{"compound": "Ti2NbMoS8", "space_group": "Pmm2", "system": "+1% uniaxial strain along [100]", "method": "r2SCAN+rVV10", "mean density of states in a window of roughly ±0.4 eV centred on E_F [states/eV per atom]": 0.382, "E(ε) − E(0) [meV per atom]": 0.866, "uniaxial stress (tension positive) [GPa]": 1.624}
{"compound": "SiGe", "space_group": "Cm, monoclinic", "system": "on the lattice of SiSn", "method": "LDA", "mean density of states in a window of roughly ±0.4 eV centred on E_F [states/eV per atom]": 0.092}